Calculated properties

Within rev-vdW-DF2, the band of the symmetric O-C stretch of CH bonded to two O (one mode per cell) at the reacting site after the step O-Ru(C5H5)* + HCOOH → O-Ru(O2CH)* + CpH (earlier: RuCp2 binds at O-H and loses Cp as CpH) on α-cristobalite SiO2(101) with 4.9 single silanols per nm² (1.6 nm² cell) (remark: such values missed their lab check in r2SCAN+rVV10; the product may have lower forms) is found to have an ω_harm of 1316 cm⁻¹.